{"compound": "orthorhombic FeLa3O6", "space_group": "Cmc21, #36", "method": "r2SCANh", "computed band gap E_g [eV]": 3.9}
{"compound": "orthorhombic CrBaF5", "space_group": "P212121, #19", "method": "r2SCAN", "ρ [g/cm³]": 4.84, "formation energy with respect to competing phases [meV atom⁻¹]": -78, "cohesive energy E_c [eV atom⁻¹]": 5.06}
{"compound": "trigonal ordered Mg0.5Zn0.5Se0.5S0.5", "space_group": "P3m1, #156", "method": "r2SCAN's bands fitted to HSE06's (with spin-orbit coupling)", "HSE06+SOC band gap of the bands used [eV]": 3.01}
{"compound": "In2TeSe", "space_group": "R3m", "method": "r2SCAN", "ρ [g/cm³]": 5.31, "formation energy with respect to competing phases [meV atom⁻¹]": 20, "cohesive energy E_c [eV atom⁻¹]": 2.96}